Computed values

formula & space group & case & functional & result \\
\hline
ZnBe$_{2}$N$_{2}$ & R$\bar{3}$m & - & HSE06 & calculated least direct gap 2.88 eV \\
Pt3Ga2As & Pnma & - & r2SCAN & energy of formation -0.6 eV/atom \\
AgSbTe$_{3}$ & P2$_{1}$/m & - & r2SCAN+rVV10 & density 7.11 g/cm³; energy above competing phases 12 meV/atom; cohesive energy 2.77 eV/atom; states at Fermi level 0.36 per eV per atom \\
Sc$_{2}$O$_{3}$ & R$\bar{3}$c & - & r2SCAN+U & net moment 0.0 μB/atom \\
LiCd$_{2}$InTe$_{4}$ & Pmn2$_{1}$ & light: lamp, lifetime: 1, gap: HSE06, bands: semilocal & a photovoltaic cell's simulation (drift-diffusion, with HSE06's gap and AMSET on r2SCAN's bands) & cell efficiency under the lamp 29.4 %; open-circuit voltage under the lamp 0.82 V; short-circuit current per watt under the lamp 462 mA/W; fill factor under the lamp 77 % \\
PtGe$_{3}$ & C2/m & - & r2SCAN & volume 20 Å³/atom \\
MnCoAsF & P4/nmm & - & r2SCAN+rVV10 & volume 14 Å³/atom \\
LiMnP & P4/nmm & - & r2SCAN & calculated least direct gap 1.42 eV \\
Sc2V2SnGe & I4mm & - & PBEsol & shear modulus 35 GPa; Young's modulus 95 GPa \\
W$_{3}$Ge$_{2}$ & C2/m & - & r2SCAN & density 15.00 g/cm³; energy above competing phases 113 meV/atom; cohesive energy 6.22 eV/atom; states at Fermi level 0.32 per eV per atom \\
GeWTe3 & P-1 & - & r2SCAN+rVV10 & density 7.57 g/cm³; energy above competing phases 15 meV/atom; cohesive energy 4.08 eV/atom; states at Fermi level 0.09 per eV per atom \\
ZrRuO$_{4}$ & P2$_{1}$2$_{1}$2 & - & r2SCAN & energy of formation -2.3 eV/atom \\
ZnBe$_{2}$S$_{3}$ & P4$_{2}$/mnm & - & r2SCAN+rVV10 & density 3.00 g/cm³; energy above competing phases 70 meV/atom; cohesive energy 4.19 eV/atom \\
NaAlPo$_{2}$ & I$\bar{4}$2d & - & HSE06 & calculated band gap 1.7 eV \\
Bi$_{2}$Mn$_{2}$O$_{7}$ & Fd$\bar{3}$m & - & r2SCAN & energy of formation -1.7 eV/atom \\
Nb$_{3}$InBi & I4mm & - & r2SCAN+rVV10 & energy of formation 0.0 eV/atom \\